Relaxed structures from a DFT study of these cases:
- a Si dangling bond (backed by three O) with added O near the interface of SiO2 on Si(110)
- a Si dangling bond (backed by three O) near the interface of SiO2 on Si(110)

They can include metastable forms and reference structures, such as a clean host or a free molecule. Learned potentials proposed many of the starting structures, and made any amorphous part.

A periodic cell (H5O74Si152, net moment 1 μB), relaxed in r2SCAN:
231
Lattice="10.8886 0 0 0 11.5491 0 -0.1241 0.8352 31.0585" pbc="T T T"
Si 1.521 4.097 0.523
Si 1.499 0.321 0.609
Si 7.924 2.161 0.631
Si 7.957 6.093 0.633
Si 2.862 6.048 0.671
Si 1.426 7.901 0.657
Si 2.719 9.868 0.694
Si 6.62 0.214 0.835
Si 2.908 2.2 0.764
Si 6.67 4.141 0.842
Si 6.68 8.047 0.849
Si 8.068 9.936 0.785
Si 9.498 2.203 2.435
Si 0.028 4.116 2.425
Si 9.515 6.044 2.446
Si 0.011 0.297 2.489
Si -0.006 7.959 2.546
Si 9.536 9.91 2.606
Si 4.064 6.05 2.693
Si 3.984 9.888 2.686
Si 5.339 0.251 2.764
Si 4.048 2.215 2.788
Si 5.399 4.125 2.777
Si 5.38 7.998 2.772
Si 8.18 2.195 4.447
Si 1.288 0.284 4.501
Si 1.282 4.131 4.466
Si 8.186 6.043 4.453
Si 1.292 7.967 4.528
Si 8.179 9.899 4.546
Si 6.811 0.273 4.574
Si 2.633 2.206 4.616
Si 6.83 4.126 4.596
Si 2.652 6.044 4.554
Si 6.823 7.974 4.596
Si 2.633 9.896 4.577
Si 9.492 2.198 6.415
Si 10.846 4.124 6.42
Si 9.49 6.052 6.425
Si 5.421 0.274 6.478
Si 10.852 0.273 6.451
Si 4.051 2.205 6.492
Si 5.429 4.121 6.488
Si 4.052 6.045 6.458
Si 5.422 7.968 6.49
Si 10.852 7.967 6.47
Si 4.049 9.9 6.469
Si 9.5 9.899 6.485
Si 1.337 0.274 8.376
Si 6.767 0.274 8.403
Si 2.697 2.198 8.408
Si 8.133 2.195 8.352
Si 1.329 4.125 8.352
Si 6.771 4.124 8.411
Si 2.701 6.043 8.385
Si 8.129 6.048 8.358
Si 1.338 7.972 8.389
Si 6.764 7.974 8.421
Si 2.702 9.894 8.405
Si 8.129 9.893 8.399
Si 4.048 2.198 10.332
Si 9.497 2.195 10.276
Si -0.032 4.123 10.279
Si 5.413 4.12 10.333
Si 4.052 6.049 10.316
Si 9.495 6.053 10.28
Si -0.021 7.969 10.319
Si 4.049 9.896 10.344
Si 9.501 9.894 10.313
Si -0.027 11.816 10.304
Si 5.412 11.818 10.327
Si 5.415 7.971 10.353
Si 2.675 2.192 12.241
Si 8.137 2.189 12.202
Si 1.323 4.129 12.21
Si 6.78 4.124 12.246
Si 2.693 6.048 12.233
Si 8.141 6.05 12.21
Si 8.153 9.891 12.242
Si 1.322 11.812 12.242
Si 6.78 11.809 12.238
Si 1.327 7.974 12.263
Si 6.778 7.982 12.281
Si 2.693 9.894 12.277
Si 4.062 2.179 14.136
Si 9.513 2.188 14.105
Si -0.032 4.117 14.133
Si 4.076 6.064 14.14
Si 9.493 6.056 14.13
Si 5.406 4.107 14.163
Si -0.026 7.97 14.202
Si 5.412 7.988 14.217
Si 4.03 9.899 14.231
Si 9.492 9.887 14.181
Si -0.027 11.81 14.174
Si 5.413 11.815 14.155
Si 8.203 2.193 16.036
Si 1.45 4.101 15.966
Si 8.066 6.045 15.996
Si 2.708 6.059 16.034
Si 2.765 2.159 16.08
Si 6.774 4.089 16.072
Si 8.074 9.9 16.066
Si 1.319 11.843 16.116
Si 6.775 11.849 16.066
Si 1.292 7.962 16.171
Si 6.7 7.983 16.201
Si 2.666 9.891 16.188
Si 9.492 5.933 17.82
Si 9.624 2.322 17.94
Si 0.165 4.185 17.87
Si 4.111 2.173 18.027
Si 5.443 4.104 18.032
Si 4.018 5.981 17.975
Si 10.673 7.954 18.023
Si 9.412 9.957 17.973
Si 5.453 11.789 18.014
Si -0.053 11.814 18.054
Si 5.282 7.928 18.171
Si 3.988 9.965 18.177
O 8.566 2.757 19.129
O 8.573 5.509 19.128
H 3.199 2.176 19.21
O 0.995 4.326 19.301
O 3.065 5.958 19.312
O 6.435 11.706 19.328
O 6.356 4.132 19.411
O 8.536 10.092 19.363
O 0.86 11.597 19.406
O 6.09 7.643 19.591
O 3.124 10.274 19.555
Si 7.944 4.135 19.727
Si 1.895 5.322 20.222
Si 0.268 7.911 20.315
Si 7.429 10.847 20.273
Si 1.762 10.652 20.373
O 1.014 6.547 20.802
O 1.053 9.255 20.763
H 9.827 7.938 20.95
Si 6.112 8.163 21.124
O 6.647 9.688 21.082
O 8.304 4.116 21.271
O 8.08 11.894 21.309
O 2.518 4.502 21.446
O 1.955 11.452 21.745
O 4.628 8.188 21.787
O 7 7.183 22.076
O 3.096 2.091 22.36
O 4.965 3.957 22.358
Si 3.37 3.677 22.523
Si 8.74 4.58 22.739
Si 7.696 0.808 22.825
O 6.611 1.996 22.815
O 9.2 6.142 22.808
Si 2.093 0.972 22.954
O 9.974 3.691 23.245
Si 8.106 7.249 23.283
O 0.718 1.675 23.434
Si 6.089 3.398 23.408
Si 4.451 8.314 23.398
O 8.428 8.836 23.457
O 7.013 11.101 23.525
O 9.049 1.238 23.565
O 7.378 4.364 23.602
O 3.219 9.273 23.761
Si 10.213 2.262 23.977
O 2.928 4.05 24.044
O 4.103 6.843 24.002
O 5.836 8.872 24.029
Si 7.236 9.683 24.218
O 2.704 11.769 24.251
H 0.37 9.218 24.632
O 0.8 10.075 24.603
O 5.336 3.318 24.84
O 7.819 6.817 24.839
Si 2.4 10.257 24.757
Si 3.881 3.801 25.344
Si 3.592 6.695 25.538
O 10.139 2.518 25.581
O 1.991 6.986 25.625
O 7.585 9.894 25.77
O 10.282 7.158 25.914
O 6.654 0.863 26.126
O 9.091 4.874 26.128
O 3.951 5.229 26.115
Si 8.809 6.464 26.074
O 3.235 2.678 26.291
O 2.868 10.008 26.291
O 4.368 7.829 26.372
Si 9.475 3.425 26.744
Si 0.801 7.04 26.713
Si 6.761 10.958 26.731
O 5.334 10.242 26.986
Si 4.09 9.272 27.06
O 8.151 2.813 27.439
O 8.137 7.027 27.43
O 1.381 1.294 27.585
Si 2.657 2.269 27.724
O 0.902 5.755 27.664
O 0.994 8.303 27.69
O 10.503 3.575 27.994
O 7.466 10.925 28.207
O 9.868 12.042 28.346
O 2.195 3.616 28.513
O 9.666 9.44 28.497
O 3.746 1.476 28.626
Si 0.816 4.457 28.595
O 3.838 8.881 28.624
Si 7.461 3.356 28.785
O 7.391 4.958 28.758
Si 7.419 6.556 28.785
Si 0.539 12.121 28.751
O 5.936 2.861 28.894
O 5.907 7.138 28.874
Si 0.335 9.184 28.851
O 1.102 10.611 28.945
Si 8.908 10.832 28.853
Si 4.749 7.991 29.62
Si 4.809 2.048 29.691
O 8.313 2.91 30.112
O 0.566 4.87 30.146
O 8.294 7.01 30.092
O 0.669 1.336 30.183
O 0.45 8.503 30.318
O 3.76 6.987 30.433
O 8.834 10.904 30.473
O 5.52 0.88 30.558
H 3.542 10.711 30.616
O 4.01 3.02 30.718
O 5.493 8.993 30.652
H 5.574 5.03 30.782

A periodic cell (H5O74Si152, net moment 1 μB), relaxed in HSE06:
231
Lattice="10.8886 0 0 0 11.5491 0 -0.1241 0.8352 31.0585" pbc="T T T"
Si 1.53 4.098 0.546
Si 1.517 0.32 0.65
Si 7.932 2.172 0.665
Si 2.869 6.054 0.691
Si 7.963 6.095 0.654
Si 1.438 7.905 0.691
Si 2.73 9.87 0.74
Si 2.916 2.206 0.797
Si 8.057 9.943 0.824
Si 6.623 0.228 0.864
Si 6.678 4.146 0.872
Si 6.686 8.044 0.874
Si 0.033 4.122 2.443
Si 0.015 0.303 2.513
Si 9.509 2.207 2.46
Si 9.522 6.045 2.463
Si -0.005 7.963 2.566
Si 9.545 9.914 2.627
Si 4.072 6.047 2.711
Si 3.997 9.889 2.722
Si 5.344 0.258 2.79
Si 4.061 2.219 2.813
Si 5.406 4.131 2.804
Si 5.383 7.999 2.791
Si 1.297 0.286 4.52
Si 8.187 2.201 4.467
Si 1.288 4.133 4.482
Si 8.193 6.046 4.467
Si 1.299 7.968 4.542
Si 6.823 0.275 4.591
Si 2.636 2.213 4.631
Si 6.841 4.127 4.614
Si 2.655 6.049 4.566
Si 6.833 7.973 4.608
Si 2.636 9.901 4.599
Si 8.185 9.903 4.562
Si 9.502 2.199 6.428
Si 10.851 4.13 6.43
Si 9.5 6.053 6.434
Si 5.426 0.279 6.487
Si 10.856 0.278 6.462
Si 4.06 2.206 6.5
Si 5.433 4.126 6.497
Si 4.06 6.046 6.464
Si 5.427 7.972 6.496
Si 10.856 7.971 6.478
Si 4.059 9.9 6.48
Si 9.509 9.9 6.494
Si 1.347 0.274 8.379
Si 6.775 0.275 8.407
Si 2.702 2.202 8.409
Si 8.136 2.2 8.355
Si 1.34 4.125 8.354
Si 6.779 4.125 8.414
Si 2.707 6.048 8.386
Si 8.132 6.053 8.36
Si 1.349 7.972 8.39
Si 6.772 7.974 8.423
Si 2.708 9.898 8.409
Si 8.132 9.898 8.401
Si 4.057 2.199 10.328
Si 9.506 2.196 10.271
Si -0.028 4.127 10.274
Si 5.417 4.124 10.329
Si 4.061 6.05 10.312
Si 9.504 6.054 10.274
Si -0.016 7.973 10.313
Si 5.42 7.974 10.35
Si 4.059 9.896 10.341
Si 9.51 9.894 10.307
Si -0.022 11.819 10.298
Si 5.416 11.822 10.325
Si 2.677 2.196 12.229
Si 8.141 2.193 12.191
Si 1.331 4.131 12.2
Si 6.789 4.125 12.234
Si 2.697 6.052 12.224
Si 8.147 6.053 12.198
Si 8.159 9.894 12.231
Si 1.331 11.812 12.229
Si 6.79 11.808 12.229
Si 1.336 7.975 12.251
Si 6.788 7.981 12.271
Si 2.699 9.897 12.266
Si 4.071 2.179 14.116
Si 9.523 2.188 14.086
Si -0.027 4.12 14.118
Si 5.409 4.11 14.142
Si 4.083 6.067 14.125
Si 9.502 6.058 14.113
Si 5.419 11.818 14.14
Si -0.02 7.973 14.184
Si 5.418 7.991 14.202
Si 4.039 9.899 14.215
Si 9.499 9.886 14.165
Si -0.023 11.811 14.155
Si 1.463 4.1 15.943
Si 8.211 2.194 16.012
Si 6.789 4.089 16.038
Si 8.071 6.049 15.972
Si 2.715 6.062 16.019
Si 8.076 9.901 16.045
Si 6.784 11.85 16.049
Si 2.774 2.158 16.055
Si 1.298 7.962 16.149
Si 1.327 11.843 16.09
Si 6.704 7.984 16.185
Si 2.668 9.892 16.163
Si 0.176 4.189 17.84
Si 9.499 5.93 17.789
Si 9.639 2.325 17.905
Si 9.414 9.963 17.949
Si 4.127 2.174 17.994
Si 5.464 4.099 17.99
Si 4.034 5.97 17.952
Si 10.671 7.957 17.992
Si -0.046 11.818 18.022
Si 5.456 11.786 17.992
Si 5.276 7.931 18.149
Si 3.983 9.97 18.149
O 8.596 2.75 19.11
O 8.591 5.499 19.102
H 3.224 2.19 19.181
O 0.995 4.335 19.277
O 3.104 5.91 19.303
O 8.539 10.102 19.344
O 6.418 11.684 19.323
O 6.377 4.117 19.369
O 0.859 11.612 19.38
O 3.122 10.29 19.531
O 6.077 7.66 19.581
Si 7.961 4.126 19.687
Si 1.904 5.319 20.194
Si 0.282 7.915 20.274
Si 1.758 10.662 20.338
Si 7.427 10.836 20.251
O 1.051 9.267 20.726
O 1.049 6.565 20.76
H 9.852 7.926 20.932
Si 6.109 8.165 21.11
O 6.669 9.68 21.088
O 8.304 4.108 21.239
O 8.065 11.877 21.305
O 2.486 4.501 21.445
O 1.93 11.454 21.724
O 4.63 8.204 21.782
O 6.979 7.184 22.08
O 4.935 3.944 22.337
O 3.061 2.091 22.354
Si 3.34 3.673 22.508
Si 8.721 4.577 22.704
Si 7.688 0.812 22.802
O 6.595 1.989 22.804
O 9.183 6.136 22.783
Si 2.059 0.967 22.933
O 9.947 3.693 23.24
Si 8.099 7.24 23.268
O 0.689 1.669 23.43
Si 6.069 3.4 23.372
Si 4.446 8.323 23.385
O 8.421 8.832 23.429
O 9.024 1.249 23.563
O 7.351 4.37 23.558
O 7.012 11.129 23.567
O 3.223 9.285 23.756
Si 10.192 2.27 23.972
O 2.925 4.044 24.037
O 4.093 6.86 23.997
O 5.829 8.886 24.026
Si 7.234 9.675 24.178
O 2.675 11.77 24.234
H 0.413 9.167 24.581
O 0.804 10.039 24.624
Si 2.398 10.26 24.748
O 5.332 3.296 24.814
O 7.84 6.825 24.833
Si 3.883 3.797 25.328
Si 3.59 6.695 25.531
O 10.11 2.525 25.577
O 1.992 6.974 25.644
O 7.606 9.873 25.738
O 10.285 7.14 25.938
O 9.061 4.87 26.142
O 3.972 5.229 26.086
Si 8.805 6.463 26.085
O 6.717 0.835 26.185
O 3.253 2.681 26.292
O 2.895 10.026 26.278
O 4.366 7.83 26.366
Si 0.804 7.038 26.734
Si 9.472 3.431 26.755
Si 6.805 10.838 26.762
O 5.343 10.246 26.949
Si 4.089 9.264 27.056
O 8.123 7.033 27.432
O 8.159 2.799 27.466
O 1.405 1.299 27.609
Si 2.675 2.283 27.732
O 0.906 5.77 27.697
O 0.999 8.311 27.695
O 10.513 3.592 27.986
O 7.521 10.931 28.191
O 9.9 12.043 28.386
O 2.203 3.632 28.498
O 9.691 9.446 28.53
O 3.777 1.504 28.624
Si 0.823 4.462 28.612
O 3.882 8.901 28.621
O 7.401 4.96 28.747
Si 7.475 3.364 28.818
Si 7.419 6.555 28.799
Si 0.576 12.122 28.782
O 5.953 2.863 28.913
O 5.908 7.135 28.879
Si 0.364 9.185 28.874
O 1.13 10.609 28.945
Si 8.951 10.835 28.898
Si 4.764 7.995 29.639
Si 4.817 2.068 29.719
O 8.322 2.93 30.141
O 8.288 7.002 30.104
O 0.707 1.323 30.209
O 0.584 4.854 30.163
O 0.483 8.515 30.335
O 3.755 7.014 30.441
O 8.806 10.909 30.494
O 5.528 0.901 30.579
O 4.002 3.032 30.728
O 5.522 8.992 30.655
H 3.549 10.708 30.658
H 5.59 5.034 30.805

A periodic cell (H5O74Si152, charge -1), relaxed in HSE06:
231
Lattice="10.8886 0 0 0 11.5491 0 -0.1241 0.8352 31.0585" pbc="T T T"
Si 1.526 4.088 0.541
Si 1.512 0.316 0.646
Si 7.926 2.164 0.664
Si 2.861 6.045 0.689
Si 7.954 6.097 0.652
Si 1.43 7.898 0.672
Si 2.723 9.864 0.727
Si 2.914 2.198 0.794
Si 8.06 9.939 0.783
Si 6.62 0.218 0.858
Si 6.677 4.141 0.87
Si 6.677 8.046 0.86
Si 0.026 4.117 2.439
Si 0.009 0.296 2.51
Si 9.503 2.201 2.46
Si 9.518 6.043 2.459
Si -0.007 7.96 2.557
Si 9.535 9.907 2.607
Si 4.068 6.048 2.71
Si 3.991 9.886 2.713
Si 5.341 0.253 2.787
Si 4.061 2.216 2.811
Si 5.404 4.131 2.8
Si 5.382 8 2.786
Si 1.293 0.283 4.515
Si 8.184 2.198 4.465
Si 1.285 4.131 4.476
Si 8.191 6.045 4.463
Si 1.295 7.966 4.536
Si 6.82 0.27 4.587
Si 2.633 2.21 4.626
Si 6.838 4.126 4.611
Si 2.652 6.047 4.564
Si 6.83 7.972 4.604
Si 2.633 9.898 4.593
Si 8.184 9.9 4.55
Si 9.5 2.198 6.425
Si 10.849 4.128 6.426
Si 9.497 6.053 6.43
Si 5.425 0.277 6.483
Si 10.855 0.276 6.458
Si 4.058 2.204 6.495
Si 5.431 4.125 6.494
Si 4.058 6.045 6.461
Si 5.426 7.971 6.493
Si 10.855 7.97 6.473
Si 4.057 9.899 6.475
Si 9.506 9.898 6.486
Si 1.346 0.273 8.376
Si 6.774 0.274 8.402
Si 2.702 2.202 8.406
Si 8.135 2.2 8.353
Si 1.339 4.125 8.35
Si 6.777 4.125 8.411
Si 2.706 6.047 8.384
Si 8.132 6.053 8.357
Si 1.347 7.972 8.386
Si 6.771 7.974 8.42
Si 2.708 9.897 8.405
Si 8.133 9.898 8.395
Si 4.057 2.199 10.325
Si 9.506 2.196 10.269
Si -0.027 4.128 10.271
Si 5.418 4.125 10.327
Si 4.061 6.05 10.309
Si 9.503 6.054 10.27
Si -0.015 7.973 10.31
Si 5.421 7.975 10.348
Si 4.059 9.896 10.338
Si 9.51 9.894 10.303
Si -0.021 11.82 10.296
Si 5.417 11.822 10.321
Si 2.679 2.197 12.226
Si 8.143 2.194 12.189
Si 1.331 4.132 12.197
Si 6.791 4.126 12.232
Si 2.699 6.053 12.221
Si 8.149 6.055 12.195
Si 1.337 7.976 12.249
Si 8.161 9.895 12.229
Si 1.331 11.813 12.228
Si 6.791 11.809 12.225
Si 6.788 7.983 12.271
Si 2.7 9.898 12.265
Si 4.073 2.182 14.111
Si 9.525 2.189 14.085
Si -0.025 4.123 14.116
Si 5.412 4.113 14.14
Si 4.086 6.07 14.122
Si 9.504 6.06 14.11
Si 5.42 11.819 14.134
Si -0.016 7.975 14.183
Si 5.423 7.994 14.205
Si 4.04 9.9 14.215
Si 9.501 9.889 14.164
Si -0.019 11.813 14.155
Si 1.466 4.104 15.94
Si 8.213 2.196 16.011
Si 6.79 4.091 16.037
Si 2.717 6.066 16.014
Si 8.073 6.051 15.968
Si 8.08 9.904 16.046
Si 6.785 11.851 16.04
Si 2.779 2.163 16.05
Si 1.335 11.847 16.089
Si 1.299 7.966 16.15
Si 6.707 7.987 16.191
Si 2.675 9.894 16.167
Si 0.18 4.192 17.84
Si 9.502 5.933 17.785
Si 9.642 2.329 17.908
Si 4.035 5.976 17.948
Si 9.423 9.972 17.948
Si 4.13 2.176 17.99
Si 5.464 4.104 17.993
Si 10.67 7.96 17.993
Si -0.035 11.823 18.021
Si 5.465 11.791 17.986
Si 5.283 7.93 18.165
Si 3.994 9.973 18.157
O 8.596 2.762 19.102
O 8.585 5.505 19.087
H 3.222 2.188 19.172
O 1.004 4.331 19.271
O 3.091 5.925 19.285
O 8.564 10.134 19.341
O 6.444 11.707 19.295
O 6.379 4.123 19.365
O 0.872 11.61 19.374
O 3.132 10.299 19.53
O 6.068 7.639 19.592
Si 7.962 4.134 19.695
Si 1.909 5.317 20.195
Si 0.281 7.912 20.279
Si 1.766 10.663 20.345
Si 7.442 10.866 20.253
O 1.063 9.259 20.706
O 1.042 6.556 20.754
H 9.852 7.931 20.935
O 6.669 9.687 21.029
Si 6.126 8.172 21.122
O 8.316 4.127 21.236
O 8.066 11.919 21.291
O 2.512 4.508 21.431
O 1.928 11.445 21.729
O 4.657 8.208 21.805
O 7.023 7.197 22.065
O 3.035 2.09 22.319
O 4.942 3.912 22.339
Si 3.347 3.661 22.506
Si 8.719 4.567 22.72
Si 7.674 0.783 22.827
O 6.59 1.97 22.817
O 9.187 6.123 22.806
Si 2.058 0.965 22.94
O 9.936 3.662 23.235
Si 8.108 7.241 23.293
O 0.681 1.652 23.427
Si 6.067 3.371 23.4
Si 4.482 8.325 23.418
O 7.014 11.034 23.448
O 8.453 8.814 23.482
O 9.024 1.212 23.571
O 7.347 4.352 23.555
O 3.276 9.315 23.772
Si 10.18 2.24 23.979
O 2.912 4.03 24.026
O 4.073 6.862 24.001
O 5.878 8.826 24.054
Si 7.261 9.677 24.243
O 2.699 11.789 24.233
O 0.853 10.068 24.628
H 0.43 9.213 24.69
O 5.32 3.34 24.828
O 7.826 6.789 24.843
Si 2.449 10.281 24.773
Si 3.864 3.8 25.331
Si 3.568 6.702 25.536
O 10.12 2.514 25.579
O 1.969 6.99 25.636
O 7.62 9.928 25.771
O 10.274 7.139 25.949
O 6.54 0.851 26.036
O 9.079 4.86 26.138
O 3.919 5.229 26.092
Si 8.8 6.448 26.09
O 3.219 2.686 26.286
O 2.939 10.043 26.298
O 4.348 7.816 26.379
Si 0.795 7.049 26.739
Si 6.749 11.037 26.692
Si 9.478 3.419 26.754
Si 4.133 9.265 27.08
O 5.419 10.153 27.067
O 8.122 7.007 27.442
O 8.178 2.817 27.488
O 1.407 1.296 27.623
Si 2.676 2.28 27.731
O 0.923 5.787 27.712
O 0.981 8.327 27.694
O 10.538 3.592 27.973
O 7.493 10.982 28.176
O 9.9 12.056 28.383
O 2.216 3.632 28.511
O 9.675 9.464 28.521
O 3.776 1.506 28.628
Si 0.837 4.464 28.604
O 3.83 8.848 28.634
Si 7.484 3.357 28.825
O 7.41 4.956 28.802
Si 7.418 6.551 28.808
Si 8.903 10.858 28.848
Si 0.564 12.123 28.786
O 5.905 7.117 28.904
Si 0.337 9.2 28.869
O 5.959 2.879 28.955
O 1.121 10.613 28.976
Si 4.746 7.978 29.636
Si 4.819 2.061 29.715
O 8.291 7.013 30.114
O 0.699 1.332 30.217
O 8.333 2.92 30.156
O 0.585 4.848 30.162
O 0.462 8.511 30.331
O 3.762 6.978 30.459
O 8.812 10.914 30.473
O 5.509 0.892 30.594
O 4.002 3.021 30.739
O 5.486 8.976 30.671
H 3.549 10.706 30.653
H 5.574 5.027 30.817

A periodic cell (H5O74Si152, charge +1), relaxed in HSE06:
231
Lattice="10.8886 0 0 0 11.5491 0 -0.1241 0.8352 31.0585" pbc="T T T"
Si 1.521 4.081 0.525
Si 1.513 0.312 0.624
Si 7.935 2.155 0.644
Si 7.957 6.091 0.637
Si 2.868 6.029 0.681
Si 1.434 7.893 0.654
Si 2.732 9.855 0.708
Si 6.615 0.217 0.843
Si 2.924 2.191 0.778
Si 6.671 8.047 0.847
Si 8.068 9.934 0.775
Si 6.675 4.139 0.855
Si 9.501 2.199 2.447
Si 0.031 4.106 2.426
Si 0.018 0.285 2.496
Si 9.515 6.043 2.45
Si 0.001 7.949 2.544
Si 9.534 9.908 2.602
Si 4.067 6.048 2.703
Si 3.986 9.885 2.699
Si 5.346 0.24 2.778
Si 4.058 2.216 2.801
Si 5.413 4.117 2.79
Si 5.388 7.989 2.781
Si 1.292 0.283 4.502
Si 8.188 2.186 4.451
Si 1.284 4.13 4.462
Si 8.196 6.036 4.454
Si 1.293 7.966 4.526
Si 8.189 9.89 4.545
Si 6.816 0.271 4.581
Si 2.64 2.197 4.621
Si 6.836 4.128 4.609
Si 2.659 6.034 4.559
Si 6.827 7.973 4.604
Si 2.64 9.885 4.589
Si 9.498 2.199 6.415
Si 10.856 4.115 6.417
Si 9.496 6.052 6.424
Si 5.428 0.267 6.482
Si 10.86 0.263 6.452
Si 4.055 2.204 6.494
Si 5.436 4.114 6.493
Si 4.055 6.046 6.462
Si 5.429 7.961 6.495
Si 10.86 7.958 6.469
Si 4.053 9.899 6.476
Si 9.505 9.899 6.483
Si 1.334 4.126 8.349
Si 1.34 0.276 8.376
Si 6.773 0.274 8.402
Si 2.705 2.192 8.407
Si 8.143 2.187 8.35
Si 6.776 4.125 8.412
Si 2.708 6.038 8.385
Si 8.139 6.04 8.354
Si 1.341 7.974 8.389
Si 6.769 7.974 8.423
Si 2.709 9.888 8.408
Si 8.139 9.886 8.398
Si 4.054 2.2 10.329
Si 9.502 2.198 10.273
Si -0.023 4.118 10.274
Si 5.422 4.114 10.33
Si 4.057 6.051 10.314
Si 9.5 6.056 10.275
Si -0.014 7.965 10.317
Si 4.054 9.899 10.345
Si 9.505 9.896 10.312
Si -0.019 11.81 10.303
Si 5.421 11.812 10.326
Si 5.424 7.966 10.353
Si 2.683 2.188 12.234
Si 8.144 2.187 12.196
Si 1.331 4.132 12.203
Si 6.786 4.128 12.24
Si 2.701 6.045 12.228
Si 8.147 6.048 12.198
Si 8.16 9.889 12.239
Si 1.328 11.814 12.237
Si 6.786 11.813 12.235
Si 1.333 7.977 12.258
Si 6.784 7.986 12.281
Si 2.703 9.889 12.276
Si 4.069 2.184 14.124
Si 9.52 2.192 14.094
Si -0.024 4.117 14.122
Si 4.083 6.07 14.132
Si 9.5 6.062 14.114
Si 5.42 11.812 14.149
Si 5.413 4.107 14.151
Si -0.017 7.97 14.192
Si 5.423 7.988 14.216
Si 4.035 9.902 14.229
Si 9.498 9.891 14.175
Si -0.019 11.809 14.167
Si 1.461 4.107 15.947
Si 8.212 2.194 16.021
Si 8.069 6.047 15.968
Si 2.718 6.063 16.023
Si 2.777 2.16 16.066
Si 6.784 4.092 16.052
Si 8.08 9.899 16.055
Si 1.329 11.849 16.101
Si 6.783 11.853 16.053
Si 1.295 7.968 16.162
Si 6.703 7.988 16.202
Si 2.672 9.893 16.179
Si 9.497 5.939 17.788
Si 9.636 2.331 17.921
Si 0.176 4.192 17.851
Si 4.125 2.176 18.007
Si 5.459 4.104 18.014
Si 4.03 5.979 17.964
Si 10.67 7.957 18.002
Si 9.421 9.97 17.961
Si -0.039 11.823 18.038
Si 5.463 11.79 18.001
Si 5.281 7.931 18.178
Si 3.99 9.973 18.17
O 8.583 2.767 19.102
O 8.57 5.51 19.077
H 3.211 2.178 19.184
O 0.999 4.338 19.274
O 3.077 5.936 19.289
O 8.551 10.117 19.343
O 6.449 11.709 19.299
O 6.374 4.127 19.381
O 0.874 11.613 19.381
O 3.124 10.293 19.535
O 6.071 7.652 19.598
Si 7.959 4.141 19.704
Si 1.903 5.322 20.206
Si 0.274 7.915 20.298
Si 7.442 10.863 20.261
Si 1.764 10.665 20.359
O 1.052 9.265 20.715
O 1.031 6.558 20.764
H 9.836 7.935 20.932
O 6.66 9.698 21.046
Si 6.117 8.181 21.132
O 8.339 4.144 21.236
O 8.083 11.914 21.287
O 2.509 4.504 21.432
O 1.934 11.449 21.736
O 4.643 8.219 21.801
O 7.011 7.208 22.075
O 3.058 2.09 22.322
O 4.947 3.933 22.328
Si 3.355 3.665 22.505
Si 8.733 4.591 22.722
Si 7.691 0.808 22.812
O 6.61 1.996 22.791
O 9.191 6.151 22.806
Si 2.071 0.974 22.943
O 9.951 3.69 23.24
Si 8.104 7.259 23.296
O 0.696 1.673 23.42
Si 6.078 3.393 23.381
Si 4.466 8.335 23.414
O 7.354 4.376 23.548
O 8.434 8.838 23.482
O 7.016 11.084 23.476
O 9.035 1.238 23.561
O 3.244 9.304 23.771
Si 10.196 2.262 23.969
O 2.923 4.034 24.025
O 4.089 6.866 24
O 5.854 8.87 24.049
Si 7.244 9.703 24.233
O 2.7 11.792 24.24
H 0.425 9.215 24.631
O 0.836 10.078 24.649
O 5.335 3.33 24.813
O 7.822 6.808 24.845
Si 2.434 10.284 24.773
Si 3.881 3.798 25.322
Si 3.576 6.693 25.529
O 10.129 2.521 25.573
O 1.975 6.972 25.625
O 7.594 9.95 25.771
O 10.276 7.138 25.941
O 6.49 0.847 26.129
O 9.072 4.865 26.134
O 3.942 5.225 26.088
Si 8.802 6.454 26.081
O 3.239 2.683 26.281
O 2.936 10.049 26.298
O 4.342 7.812 26.383
Si 9.482 3.426 26.741
Si 0.8 7.045 26.723
Si 6.732 10.993 26.739
Si 4.107 9.252 27.085
O 5.402 10.136 27.11
O 8.126 7.014 27.438
O 8.178 2.814 27.471
O 1.413 1.292 27.609
Si 2.68 2.28 27.717
O 0.922 5.792 27.714
O 0.991 8.328 27.674
O 10.532 3.592 27.97
O 7.497 10.965 28.2
O 9.905 12.048 28.371
O 2.214 3.626 28.506
O 9.682 9.453 28.531
O 3.772 1.502 28.626
Si 0.836 4.462 28.589
O 3.805 8.831 28.641
Si 7.491 3.357 28.809
O 7.418 4.956 28.809
Si 7.42 6.551 28.795
Si 0.571 12.117 28.767
O 5.969 2.873 28.95
O 5.905 7.111 28.899
Si 0.351 9.191 28.853
Si 8.92 10.849 28.85
O 1.127 10.609 28.976
Si 4.741 7.966 29.624
Si 4.823 2.057 29.7
O 8.341 2.917 30.144
O 8.287 7.022 30.108
O 0.7 1.326 30.204
O 0.583 4.838 30.156
O 0.481 8.492 30.316
O 3.771 6.96 30.462
O 8.829 10.922 30.478
O 5.508 0.884 30.584
H 3.564 10.709 30.64
O 4.018 3.019 30.736
O 5.478 8.966 30.667
H 5.57 5.011 30.806
